Computed values

At the PBE0 level, monoclinic HgGa₂Se₂Te₂ in No. 5 shows a theoretical widest gap near the Fermi level of 2.067 eV and a theoretical gap between filled and empty levels of 2.067 eV.